DFT results

At the r²SCAN+rVV10//rev-vdW-DF2 level, the reaction TiCl4* → TiCl3* + Cl* on Al-terminated Al3Ti(110) precovered with 17.1 Al per nm² (1.4 nm² cell) (remark: the same calculation in rev-vdW-DF2 missed its lab check on clean surfaces' barriers; DFT didn't follow the whole path) shows an ETS relative to the gas-phase reactant of -0.49 eV and a ΔΔE_TS (covered − clean, each vs. gas phase) of 1.46 eV. According to RPBE//rev-vdW-DF2, the reaction chd* → cyclo[CH2CHCHCHCHCH]* + H* on Mo(110) precovered with 2.3 (Cp) per nm² (1.75 nm² cell, chd: 1,3-cyclohexadiene) (remark: any barrier to entering the layer is left out) has an ETS relative to the gas-phase reactant of 0.33 eV. At the rev-vdW-DF2 level, the reaction Cu(hfac)(cod)* → Cu(hfac)* + cod* on Al-terminated θ-CuAl2(001) precovered with 3.8 CH3 per nm² (1.83 nm² cell, cod: 1,5-cyclooctadiene, hfac: hexafluoroacetylacetonate) (remark: this method missed its lab check on clean surfaces' barriers; the saddle has no imaginary mode on a rigid slab; the surface itself rearranges; the search may have missed a lower arrangement of the layer; further bonds break past the saddle) shows an ETS relative to the gas-phase reactant of -2.39 eV. At the optB88-vdW//rev-vdW-DF2 level, the reaction Ni(CO)4* → Ni(CO)3* + CO* on Ni-terminated δ-Ni2Si(100) (axes b < a < c) precovered with 13.4 Si per nm² (A = 1.05 nm²) (remark: the same calculation in rev-vdW-DF2 missed its lab check on clean surfaces' barriers) shows an ETS relative to the gas-phase reactant of -0.72 eV. At the RPBE//rev-vdW-DF2 level, the decomposition of WOCl4* to WOCl3* + Cl* over silicon-terminated tetragonal WSi2(112) with preadsorbed hydrogen (7.2 atoms/nm²) (A = 1.24 nm²) (remark: the layer rearranges into a higher form than its reference, and a lower one may exist; any barrier to entering the layer is left out; DFT didn't follow the whole path) shows an ETS relative to the gas-phase reactant of 0.60 eV. At the RPBE//rev-vdW-DF2 level, the reaction Al(EtCp)I2* → AlI2* + (EtCp)* on Al/Ir-terminated IrAl(110) (remark: further bonds break past the saddle) shows an ETS relative to the gas-phase reactant of -0.85 eV. At the RPBE//rev-vdW-DF2 level, the reaction SiH3N(CH3)2* → N(CH3)2* + SiH3* on Si-terminated PtSi(011) (axes b < a < c) precovered with 3.8 PF3 per nm² (1.58 nm² cell) (remark: the barrier may be far too high, as the path may not begin at the reactant's lowest pose; counts from the reactant's rearranged layer; the top may be too high, as its layer is in a higher form than the reactant's; any barrier to entering the layer is left out) shows an ETS relative to the gas-phase reactant of 1.25 eV. According to RPBE//rev-vdW-DF2, the reaction Al(CH3)3* → Al(CH3)2* + CH3* on Al-terminated Al3Ta(110) precovered with 15.1 F per nm² (1.4 nm² cell) (remark: the layer has a lower arrangement that the search missed; the surface itself rearranges; counts from the reactant's rearranged layer; the top may be too high, as its layer is in a higher form than the reactant's; the search may have missed a lower arrangement of the layer; may include a further rebuilding of the surface; the path may rise further; any barrier to entering the layer is left out; only an estimate, as no saddle converged) has an ETS relative to the gas-phase reactant of 0.31 eV. At the r²SCAN+rVV10//rev-vdW-DF2 level, MoCl4* ⟶ MoCl3* + Cl* on a 7.4 nm⁻² Cl-precovered, Si-terminated Mo3Si(110) surface (A = 1.35 nm²) (remark: the same calculation in rev-vdW-DF2 missed its lab check on clean surfaces' barriers; the layer rearranges into a higher form than its reference, and a lower one may exist; any barrier to entering the layer is left out) shows an ETS relative to the gas-phase reactant of -0.08 eV. At the RPBE//rev-vdW-DF2 level, the reaction Ru(cymene)(chd)* → Ru(cyclo[C(CH(CH2)(CH3))CHCHC(CH3)CHCH])(chd)* + H* on Ru(10-15) precovered with 5.9 O per nm² (1.69 nm² cell, chd: 1,3-cyclohexadiene, cymene: p-cymene) (remark: the layer rearranges into a higher form than its reference, and a lower one may exist; the search may have missed a lower arrangement of the layer) shows an ETS relative to the gas-phase reactant of 1.61 eV. According to rev-vdW-DF2, the reaction Co(acac)3* → Co(CH3C(O)CHC(CH2)O)(acac)2* + H* on Co/Si-terminated CoSi(100) precovered with 3.8 I per nm² (1.56 nm² cell, acac: acetylacetonate) (remark: this method missed its lab check on clean surfaces' barriers; the search may have missed a lower arrangement of the layer; any barrier to entering the layer is left out) has an ETS relative to the gas-phase reactant of -0.14 eV. According to optB88-vdW//rev-vdW-DF2, the elementary step CH3OH* ⟶ CH2OH* + H* on an Ir(111) surface precovered with hexafluoroacetylacetonate at 1.9 nm⁻² (1.61 nm² cell, hfac: hexafluoroacetylacetonate) (remark: the same calculation in rev-vdW-DF2 missed its lab check on clean surfaces' barriers; any barrier to entering the layer is left out) has an ETS relative to the gas-phase reactant of 0.03 eV. At the optB88-vdW//rev-vdW-DF2 level, the surface reaction Al(CH3)2Cl(ads) → Al(CH3)2(ads) + Cl(ads) on Al3Sc(111) (Al/Sc termination, Al precoverage 16.4 nm⁻²) (A = 1.16 nm²) (remark: the same calculation in rev-vdW-DF2 missed its lab check on clean surfaces' barriers; the surface itself rearranges) shows an ETS relative to the gas-phase reactant of -1.16 eV. According to r²SCAN+rVV10//rev-vdW-DF2, the reaction SiH2I2* → SiH2I* + I* on Si-terminated IrSi(011) (axes b < a < c) precovered with 19.1 Ir per nm² (A = 1.57 nm²) (remark: the same calculation in rev-vdW-DF2 missed its lab check on clean surfaces' barriers; the surface itself rearranges; the saddle is mainly another motion than the bond's breaking) has an ETS relative to the gas-phase reactant of -1.42 eV. According to optB88-vdW//rev-vdW-DF2, the loss of one H atom from adsorbed (CH3)3CNH2 to the Rh(111) surface, leaving CH3C(CH2)(CH3)NH2* and H*, at a chlorine precoverage of 6.0 atoms per nm² (A = 1.01 nm²) (remark: the same calculation in rev-vdW-DF2 missed its lab check on clean surfaces' barriers; the barrier may be too high, as the path starts above the reactants' lowest state; any barrier to entering the layer is left out) has an ETS relative to the gas-phase reactant of -0.51 eV. At the RPBE//rev-vdW-DF2 level, the reaction CH3CH2CH3* → CH3CH2CH2* + H* on Si-terminated Mo5Si3(110) shows an ETS relative to the gas-phase reactant of 1.57 eV.